First-principles data

PbSnP₄N₈ [Cm], phosphorus-site silicon; r2SCAN+rVV10, against HSE06's band edges; deepest defect energy level (above the VBM or below the CBM, whichever is closer) 0.83 eV; dopant acceptor level above the VBM 0.83 eV